Within LAK on r²SCAN geometries, a Ga atom (bonded to 5 O; 2.95 Å from the defect) at interstitial H (charge -1; as a hydroxyl; nearest metals Ga at 2.4 Å, Ga at 2.4 Å, Ga at 2.8 Å, Ga at 3.0 Å and Ga at 3.3 Å) in non-crystalline Ga2O3 (remark: such values missed their lab check; a learned potential made the glass; metals trap two of the electrons, and in HSE06 such forms are almost never as stable as charge +1; includes a lasting rearrangement of the glass) is found to have a C_Q (e²qQ/h) of ⁷¹Ga of 21.1 MHz.
Within ωB97X-D3(BJ), gaseous MgMe(NH2)⁺ (doublet, cation of: amido(methyl)magnesium) is found to have a Hirshfeld charge on Mg of 0.85 e, a total Hirshfeld charge of the methyl group of -0.18 e, a stockholder (Hirshfeld) charge on the amido ligand of 0.33 e, a Hirshfeld spin density on Mg of 0.04, a Hirshfeld spin population of the methyl group of 0.00 and a Hirshfeld spin population on the NH2 ligand of 0.97.
Within LAK on r²SCAN geometries, an O atom (bonded to 2 In and 1 Ga; 3.04 Å from the defect) at an O vacancy (charge 0; the missing O was bonded to 3 In and 1 Zn; nearest metals Zn at 1.7 Å, In at 1.8 Å, In at 2.6 Å, In at 3.1 Å and In at 3.3 Å) in melt-quenched amorphous InGaZnO4 (quench rate 3 K/ps) (remark: such values missed their lab check; a learned potential made the glass) is found to have a C_Q (e²qQ/h) of ¹⁷O of 5.59 MHz.
Sb-substituted polar orthorhombic Hf0.5Zr0.5O2 with Sb on 6.25% of cation sites and 1.56% of the O sites vacant to compensate it (σ = 0, single SQS configuration, Hf15Zr15Sb2O63) was studied in r²SCAN+rVV10, where its cell volume normalized per cation site equals 33.83 Å3 and its mean polar off-site displacement of the anion sublattice from fluorite equals 0.272 Å.
The reaction N-AlEt2* + H → N-AlEt* + C2H6 (ligand's removal by a hydrogen atom; following N-H* + AlEt3 → N-AlEt2* + C2H6; the grafted Al is bonded to one N and one NH2 of the surface) on NH2- and H-covered AlN(10-10), each outermost Al bearing one NH2 and each outermost N one H (0.93 nm² simulation cell) was studied in HSE06-D3(BJ)//r²SCAN+rVV10 (remark: not checked against measurements), where its pre-reaction adsorption energy, negative when bound equals -0.04 eV, its overall reaction energy, from separated reactants to separated products equals -1.29 eV, its energy of reaction from isolated reactants to adsorbed products, before any product desorbs equals -1.56 eV and its energy needed to release the adsorbed product into the gas phase equals 0.27 eV.
the reaction Al(dmap)Cl2* → Al(dmap)Cl* + Cl* on Al/Ni-terminated NiAl(110) (dmap: 1-dimethylamino-2-propoxide) was studied in harmonic transition-state theory on optB88-vdW//rev-vdW-DF2 (remark: the same calculation in rev-vdW-DF2 missed its lab check on barriers; the saddle has no imaginary mode on a rigid slab), where its log10 of the reverse rate constant in s⁻¹ at 300 °C, per site at unit coverages equals 13.1 and its log10 of the reactive uptake coefficient per gas-surface collision at T = 300 °C equals 0.0.
Within LAK on r²SCAN geometries, an O atom (bonded to 1 In and 2 Ga; 3.80 Å from the defect) at interstitial H (charge -1; as H on metal; nearest metals Zn at 1.6 Å, Ga at 2.2 Å, Zn at 2.7 Å, Ga at 2.9 Å and In at 3.0 Å) in amorphous In-Ga-Zn-O (In:Ga:Zn = 1:3:2) (remark: such values missed their lab check; a learned potential made the glass; usually not the lowest form at this charge) is found to have a C_Q (e²qQ/h) of ¹⁷O of 4.64 MHz.
Within PBEsol, polar orthorhombic (Pca21) ZrO2 with Ca on 3.12% of the cation sites and Nb on 6.25% of the cation sites (stress-free, one quasi-random Zr29Nb2CaO64 cell) is found to have an average clamped static dielectric constant of 27.3, a static dielectric constant for E ∥ a (long axis), clamped cell of 23.5, an ε_b at fixed strain (static) of 30.2 and a static dielectric constant along the polar c axis at fixed strain of 28.1.
Within ωB97M-V//ωB97X-D3(BJ), gaseous MoH(CO)3 (name: tricarbonylhydridomolybdenum) is found to have a proportion of Mo 4d character in the vertically ionised molecular orbital of 46 %, a proportion of C 2p character in the vertically ionised molecular orbital of 16 %, a proportion of H 1s character in the vertically ionised molecular orbital of 16 %, a proportion of O 2p character in the vertically ionised molecular orbital of 14 % and an RMS radius of the orbital vacated by vertical ionization of 1.9 Å.
Within ωB97M-V//ωB97X-D3(BJ), the dissociation of gas-phase BH2(OH2)⁺ into BH(OH2)⁺ and H (remark: not checked against measurements) is found to have a 0 K dissociation energy of 4.87 eV.
Within RPA, the Σ5 (310)[001] symmetric tilt grain boundary in diamond-cubic Si (remark: not checked against measurements; a coarse k-mesh) is found to have a grain boundary energy per unit area of 0.451 J/m^2.
CH3C(CH2)C(CH3)CHO on the (10-15) surface of ruthenium was studied in r²SCAN+rVV10//rev-vdW-DF2 (remark: the same calculation in rev-vdW-DF2 missed its lab check), where its formation energy relative to CH4(g), H2O(g) and H2(g) equals 3.38 eV.
the gas-phase dissociative electron attachment e⁻ + SiH2(SMe) → SiH(SMe) + H⁻ was studied in B2GP-PLYP-D3(BJ)//ωB97X-D3(BJ) (remark: not checked against measurements), where its thermochemical threshold at 0 K equals 1.71 eV.
Within transition-state theory on optB88-vdW//r²SCAN+rVV10, trimethoxy(propyl)silane adsorbed on bare C54-TiSi2(001) (1.57 nm² cell) (remark: not checked against measurements; a lower, reacted state exists; includes a rearrangement of the surface; the slab has a lower form) is found to have an Arrhenius parameter E_a of molecular desorption at 250 °C of 2.15 eV, a decadic logarithm of the molecular desorption rate constant in s⁻¹ at 150 °C of -4.5, a decadic logarithm of the molecular desorption rate constant in s⁻¹ at 250 °C of 0.4, a decadic logarithm of the molecular desorption rate constant in s⁻¹ at 350 °C of 3.7 and a decadic logarithm of the molecular desorption rate constant in s⁻¹ at 450 °C of 6.1.
Within transition-state theory on optB88-vdW//r²SCAN+rVV10, the reaction [C4H12NSi]* + Ru(chd)(CO)3 → [C4H12NSi]Ru(chd)(CO)2* + CO (Ru(chd)(CO)3 = tricarbonyl(1,3-cyclohexadiene)ruthenium) at a full inhibitor layer of bis(dimethylamino)dimethylsilane (bound by SiMe2(NMe2)2 + H* → SiC4H12N* + C2H7N; 0.7 per nm²) on methylated a-SiO2 representing SiOCH, with surface densities of 2.8 nm⁻² for Si-CH3 and 1.4 nm⁻² for OH (surface cell area 1.45 nm², p = 10 Pa) (remark: not checked against measurements; an unconfirmed saddle; one patch of a glass that a learned potential made; the slab may have a lower form; with estimated vibrations) is found to have a k_B T² d ln k/dT for the reaction from the adsorbed state at 250 °C of 1.85 eV, a log10(k/s⁻¹) from the adsorbed state at 250 °C of -5.1, a common logarithm of the rate coefficient for the reverse process (per second) at 250 °C of 7.1 and a log10 of the reactive uptake coefficient at 250 °C of -16.2.
An O atom (bonded to 2 Ga and 1 Zn; 3.54 Å from the defect) at an O vacancy holding one H (charge +1; as H on metal; the missing O was bonded to 1 In, 1 Ga and 1 Zn; nearest metals Ga at 1.8 Å, In at 2.1 Å, Zn at 2.5 Å, Ga at 2.8 Å and Zn at 3.4 Å) in amorphous In-Ga-Zn oxide (In:Ga:Zn = 1:2:1) was studied in r²SCAN (remark: such values missed their lab check; a learned potential made the glass), where its C_Q (e²qQ/h) of ¹⁷O equals 5.11 MHz and its asymmetry parameter η of the electric field gradient tensor equals 0.51.
An O atom (bonded to 2 In, 1 Ga and 1 Zn; 3.82 Å from the defect) at interstitial H (charge -1; as a hydroxyl; nearest metals Zn at 2.1 Å, Zn at 2.3 Å, Ga at 2.3 Å, In at 2.7 Å and In at 3.0 Å) in amorphous In-Ga-Zn-O (In:Ga:Zn = 2:1:1) was studied in HSE06 on r²SCAN geometries (remark: such values missed their lab check; a learned potential made the glass; it may ionize in a larger cell; metals trap two of the electrons, and in HSE06 such forms are almost never as stable as charge +1), where its C_Q (e²qQ/h) of ¹⁷O equals 3.52 MHz.
Within rev-vdW-DF2, MoOI3/MoSi2(10-11) (hexagonal phase, Si termination) (remark: the surface itself rearranges) is found to have a ΔZPE of adsorption of 0.02 eV, a net Bader charge of the adsorbate of -1.57 e, a Δφ on adsorption at 1.07 nm² per adsorbate of -0.19 eV and a largest harmonic frequency of the adsorbed species of 601 1/cm.
the reaction AlH(CH3)2* + TiBr4* → AlH(CH3)2Br* + TiBr3* on the Al-terminated Al3Ti(110) surface was studied in RPBE//rev-vdW-DF2 (remark: this method puts whole depositions too far uphill; the program warned about an electronic state), where its reaction energy for separately adsorbed reactants and products equals 0.14 eV.
SrMg2 Laves phase (geometry optimized at the r²SCAN level) was studied in HSE06 + Boltzmann transport with a constant mean free path (remark: not checked against measurements), where its three-axis average of the transverse orbital MR at a field-mean free path product of 100 T nm equals 5.6 %, its three-axis average of the transverse orbital MR at a field-mean free path product of 1000 T nm equals 100 %, its longitudinal orbital magnetoresistance Δρ/ρ at Bℓ = 100 T nm, averaged over three axes equals 2.3 % and its longitudinal orbital magnetoresistance Δρ/ρ at Bℓ = 1000 T nm, averaged over three axes equals 26 %.
the 6-cation-layer rutile (P42/mnm) SnO2(100) slab in vacuum (2 by 1 cell, each surface having taken up 2 HF for every 30 Å²) was studied in one-shot HSE06 on r²SCAN+rVV10 orbitals and geometries (remark: this method missed its lab check; sensitive to the arrangement of H; the k-mesh can miss a band edge), where its IE from the bulk valence band edge (two-face mean) equals 9.31 eV.
Within r²SCAN-D4/SMD//B3LYP-D4, the aqueous reaction HF + H11N7Si4 (SMILES N[Si]12N[SiH]3N[SiH](N[SiH](N3)N1)N2) → H12FN7Si4 (SMILES N[SiH]1N[SiH]2N[SiH](N1)N[Si](N)(F)N2) (undissociated species, c = 1 mol/L, pure H2O as implicit solvent only) (remark: checked against only a few measurements; the continuum hydrates HF too weakly) is found to have a reaction Gibbs energy Δ_rG at 25 °C of -141.2 kJ/mol.
The reaction Zr(CF3COO)3* + F* + CF3COOH(g) → Zr(CF3COO)4* + HF(g) at a top Zr atom (originally bonded to 6 F) on ZrF4 (β polymorph), (100) surface (in-plane supercell area: 1.54 nm2) was studied in r²SCAN+rVV10 (remark: not checked against measurements; a state may be metastable), where its ligand uptake energy (negative = exothermic) equals 0.38 eV.
Within optB88-vdW//rev-vdW-DF2, H transfer to the surface, SiHOC(CH3)(CHC(CH3)(O))* → SiOC(CH3)(CHC(CH3)(O))* + H*, on Cu(111) (remark: not checked against measurements) is found to have a reaction energy for separately adsorbed reactants and products of 0.25 eV.
Within PBEsol (partly with r²SCAN force constants) + T-matrix and Boltzmann transport, a Ni atom occupying a Ga lattice site in wurtzite GaN (P6_3mc) (1×10^20 uncharged defects per cm³, each with 3 unpaired electrons) (remark: the same calculation in r2SCAN missed its lab check; leaves out scattering by the defect's spin or reorientation) is found to have an average defect scattering rate of 1 THz phonons from mass contrast alone of 0.0012 ns⁻¹, an average defect scattering rate of 1.5 THz phonons from mass contrast alone of 0.0063 ns⁻¹, an average defect scattering rate of 2 THz phonons from mass contrast alone of 0.021 ns⁻¹, an average defect scattering rate of 3 THz phonons from mass contrast alone of 0.13 ns⁻¹, an average defect scattering rate of 4 THz phonons from mass contrast alone of 0.70 ns⁻¹ and an average defect scattering rate of 6 THz phonons from mass contrast alone of 3.9 ns⁻¹.
Within r²SCAN (VASP), silver interstitial at an intrinsic-type stacking fault with (111) fault plane in Ge (Fd-3m) (q = +1) is found to have a silver Bader net charge at the most energetically favourable site within the fault of 0.2 e, a distance from Ag to its nearest Ge neighbour at the most energetically favourable site in the fault of 2.709 Å, a Bader charge of Ag far from the fault of 0.1 e and a smallest silver–germanium separation well away from the fault of 2.599 Å.
Within r²SCAN, O segregated to the coincidence interface between W(001) and TiN(001) (solute at the most stable interstitial site, one per 0.80 nm², 8:9 coincidence cell, 45° rotation, TiN strained by -0.2% and -0.2%) (remark: not checked against measurements; an idealized interface, with no sites tried inside the TiN) is found to have an energy of the segregated solute minus that of the solute on an interstitial site in bulk W of -3.96 eV.
interstitial H near the interface of monoclinic HfO2(001) on amorphous SiO2 (4.4 Å into the amorphous SiO2 from interface 2, bonded to 1 O at charge +1, bonded to 1 Si at charge -1) was studied in HSE06 (remark: one site in one model; a metastable level; its depth differs with its charge; this method missed its lab check), where its defect level (+1/0) measured from the valence band edge of monoclinic HfO2 equals 4.68 eV, its (+1/0) CTL below the CBM of m-HfO2 equals 1.00 eV, its E(+1/0) − E_V, with E_V of amorphous SiO2 equals 5.29 eV and its E_C − E_t (+1/0, a-SiO2) equals 2.18 eV.
Within r²SCAN-D4//PBE0-D3(BJ), the gas-phase reaction Sc(NMe2)3 + NH3 → Sc(NH2)(NMe2)2 + HNMe2 (remark: not checked against measurements; the saddle lies below the separated products; the reactants first form a complex; the barrier from the reactants' complex may be much higher) is found to have an enthalpy of activation at 298 K (one step, relative to separated reactants) of -58.4 kJ/mol.
Within r²SCAN, RuSi (Pm-3m) (tensile loading in the [111] direction, uniaxial stress state) is found to have a lowest vibrational frequency of a small supercell strained 5% in tension (rigid translations removed, imaginary shown as negative) of 2.92 THz and a lowest vibrational frequency of a small supercell strained 7.5% in tension (rigid translations removed, imaginary shown as negative) of 0.76 THz.
HNMe2 adsorbed on fluorinated rutile TiO2(110), with 5.2 terminal F and 5.2 bridging F per nm² (molecular adsorption, coverage 0.87 nm⁻²) was studied in RPBE-D3//r²SCAN+rVV10 (remark: not checked against measurements; depends on the slab's thickness; the surface is metastable, as it has a lower form), where its adsorption energy (negative if bound) equals -0.67 eV.
Within LDA, a TiO2/GeO2 superlattice (rutile phase, (001) stacking) (1 and 1 cation planes in turn, stress-free, space group Cmmm, the ideal rutile cell's axes a ≤ b, single domain at 0 K and fixed strain) (remark: the same calculation in r2SCAN+rVV10 missed its lab check; undoped rutile TiO2 comes out much too soft) is found to have a relative permittivity perpendicular to the layers, evaluated between ±1 MV/cm of 102, a P(1 MV/cm) − P(0) normal to the layers of 8.93 μC/cm2 and an energy storage density (ESD) for a cross-plane field of 1 MV/cm of 4.18 J/cm³.